- InSb2Se4Br [C2/m], sheet, 2 layers: PBE+D3(BJ) conduction band minimum below the vacuum level 4.37 eV